Computed values

FeB-type MnB(0 0 1) slab, slab thickness = 6.1 Å by DFT (r2SCAN) (remark: doubtful) → work function 4.60 eV